formula & symmetry & method & result \\
\hline
Ru$_2$MnTi$_3$O & Fd$\bar{3}$m, No. 227 & r²SCAN & maximum on-site magnetic moment 3.08 μ_B; saturation magnetization 0.00 T; absolute DOS spin polarization at E$_F$ 0.00 %; energy by which FM order is favored over the best competing order -95 meV per magnetic atom \\
Ti2CO2 & C2/m & r2SCAN+rVV10 & net magnetization 0.00 μ_B/atom \\
Zr$_{10}$O$_{14}$N$_2$Se$_3$ & I$\bar{4}$m2, No. 119 & r2SCAN+rVV10 & E$_{form}$ -3.17 eV/atom \\
nickel metaborate & C2/c, No. 15 & r2SCAN+U & computed smallest valence-to-conduction band separation at the same k-point 3.79 eV \\
BiYO & R$\bar{3}$m, No. 166 & r2SCAN+rVV10 & net magnetization 0.00 μ_B/atom \\
VLiTe$_2$(001) surface & C2/m, No. 12 & r²SCAN & surface formation energy 0.39 J/m^2 \\
strontium digermanide & P$\bar{3}$m1, No. 164 & r2SCAN+rVV10 & volumetric mass density 5.16 g/cm³; energy relative to the most stable decomposition products -51 meV atom⁻¹; atomisation energy per atom 3.95 eV/atom; N(E$_F$) 0.10 per eV per atom \\
TcMoBr$_7$ & P$\bar{1}$, No. 2 & r2SCAN+rVV10 & volumetric mass density 4.92 g/cm³; energy relative to the most stable decomposition products 4 meV atom⁻¹; atomisation energy per atom 3.21 eV/atom \\